YGa₃N₄ (space group P3m1, No. 156) by DFT-PBEsol => volume 12.9 Å³/atom
GeTe (space group Fm-3m), on the lattice of MnTe by DFT-PBEsol => mean distance to the nearest neighbour 2.794 Å, mean distance from the Ge site to its 6 nearest neighbours 2.794 Å